Simulation summary

- (Mg, Zr)-codoped wurtzite AlN (12.5% and 12.5% of cation sites, respectively) with alternating doped and undoped basal planes, fully relaxed Al36Mg6Zr6N48 supercell: DFT (LDA) (remark: the same calculation in r2SCAN+rVV10 missed its lab check) high-frequency dielectric constant perpendicular to the c axis 5.17, out-of-plane optical dielectric constant (parallel to c) 5.33
- 4H-carborundum, (P_{C} + O_{i}) complex, 4H structure, charge state -1, at the carbon site coordinated by 4 silicon atoms at 1.89 Å: DFT-r2SCAN Bader effective charge of an individual Si atom at a distance of 0.3 Å from the defect center 2.80 e, average Bader charge of 2 C atoms 1.9 Å from the defect center -2.70 e, Bader effective charge of an individual C atom at a distance of 2.0 Å from the defect center -2.68 e, average Bader charge of 2 Si atoms 3.0 Å from the defect center 2.78 e, Bader effective charge of an individual Si atom at a distance of 3.1 Å from the defect center 2.71 e, average Bader charge of 3 Si atoms 3.3 Å from the defect center 2.67 e
- amorphous multicomponent oxide with In, Ga and Zn cations in a mole ratio of 10:1:1, O atom (bonded to 3 In and 1 Zn; 3.06 Å from the defect) at interstitial H (charge -1; as H on metal; nearest metals In at 1.7 Å, In at 2.2 Å, Zn at 2.3 Å, Zn at 3.4 Å and In at 3.5 Å): LAK on r2SCAN geometries (remark: such values missed their lab check; a learned potential made the glass; usually not the lowest form at this charge; includes a lasting rearrangement of the glass) ¹⁷O C_Q 3.59 MHz
- half-monolayer (2×1) phase of O in triply coordinated sites on Mo(110), surface O atom (bonded to 3 Mo, and to Ti of the adsorbate; 0.1 Å above the adsorbate-free surface's top heavy atom; one of 2 alike) beside the adsorbed product of the step Ti(NMe2)4 → Ti(NMe2)3* + NMe2*, adsorbate coverage of 0.89 per nm²: r2SCAN on r2SCAN+rVV10 geometries (remark: the product may have lower forms) net Bader charge of the oxygen atom in the ground state -1.19 e, atoms-in-molecules (AIM) charge on O with the core vacancy present and its charge counted -0.80 e, range of initial-state O 1s core-level shifts among like atoms (max − min) 0.25 eV
- pristine RuAl(110), Si atom (bonded to 2 C and 2 Cl) of intact adsorbed SiMe2Cl2, adsorbate coverage of 1.00 per nm²: RPBE ΔSCF on r2SCAN+rVV10 geometries (remark: its lab check passed, but had no case like this; at best metastable, as a reacted form is lower) BE(Si 2p3/2) relative to the Fermi edge with single-line experimental calibration 102.22 eV
- SiH4* on Cl-precovered Rh(111), 7.0 Cl nm⁻², A = 1.01 nm²: r2SCAN+rVV10//rev-vdW-DF2 (remark: the same calculation in rev-vdW-DF2 missed its lab check on clean surfaces; an adsorbed state may be short-lived; it may split as it lands; the slab's lower magnetic state isn't used) adsorbate binding energy (negative = attractive) -1.36 eV
- ruthenium metal in P63/mmc, substrate-free layer, 1.88 nm thick, parallel to the (10-10) plane, atomic layers: 16, termination: Ru (both surfaces), as-cut outer layer spacing: 0.78 Å: DFT-r2SCAN (remark: magnetic here, unlike the bulk, perhaps spuriously; functionals differ widely on its moments) largest local magnetic moment on any atom 0.44 μB, minimum atomic magnetic moment m_min (negative when opposite to the largest moment) -0.02 μB, net total of the atom-resolved magnetic moments (16-atom cell) 1.00 μB
- underdense amorphous InGaZnO4 of density 4.75 g/cm³, O atom (neighbours Ga at 1.84 Å (which has 3 O), In at 2.12 Å (5 O), In at 2.13 Å (6 O); 2.94 Å from the defect) at an O vacancy (charge 0; the missing O was bonded to 2 Ga and 1 Zn; nearest metals Zn at 1.3 Å, Ga at 1.6 Å, Ga at 1.7 Å, Ga at 3.5 Å and In at 3.8 Å): LAK on r2SCAN geometries (remark: such values missed their lab check; a learned potential made the glass) ¹⁷O C_Q 4.57 MHz, asymmetry parameter of the nuclear quadrupole interaction 0.49
- P21/c ZrO2 with 3.12% of the cations replaced by Ca, charge-balanced by O vacancies at 1.56% site concentration, film constrained in plane to the (001) net of the polar phase, biaxially strained by +2%, own lowest-energy orientation, alloy modeled by one Zr31CaO63 SQS: DFT-r2SCAN (remark: not checked against measurements) shortest axis of the pseudocubic unit cell 5.177 Å, pseudocubic lattice parameter b_pc, with a_pc ≤ b_pc ≤ c_pc 5.177 Å, pseudocubic long-axis length 5.394 Å
- methyl-terminated amorphous SiO2 with residual OH (2.8 Si-CH3 and 1.4 OH per nm²), a model of SiOCH, FC6H4NH2 adsorbed, supercell area of 1.45 nm²: rev-vdW-DF2//r2SCAN+rVV10 (remark: not checked against measurements; one patch of a glass that a learned potential made; the slab may have a lower form) molecular adsorption energy (negative if bound) -0.91 eV
- buckled-dimer p(2×2) phase of the clean (100) face of silicon, reaction SiH3Me → SiH2Me* + H* (SiH3Me = methylsilane), supercell area of 1.18 nm²: r2SCAN+rVV10 (remark: not checked against measurements) energy of the adsorbed products relative to the separated reactants -2.35 eV
- amorphous multicomponent oxide with In, Ga and Zn cations in a mole ratio of 1:3:2, Zn atom (bonded to 4 O at 1.90 to 2.17 Å), pristine, quenched model 3: LAK on r2SCAN geometries (remark: such values missed their lab check; a learned potential made the glass; the sign means little, as η is near 1) C_Q(⁶⁷Zn) 24.0 MHz